First-principles data

1. LiHF2 (lithium bifluoride) [R-3m]: DFT-PBEsol bulk modulus 51 GPa
2. LiLaO2 (lithium lanthanum oxide) [R-3m]: MACE-MPA-0+D3(BJ) (machine-learned potential) volume 14.0 Å³/atom